Calculated properties

According to PET-OMat-S (machine-learned potential), GaIn4As4N in Imm2 (remark: doubtful: the cell and its end members may not have kept one structure) has an alloy formation enthalpy from the Imm2 parent compounds GaIn4N5 and GaIn4As5 of 128.1 meV per atom.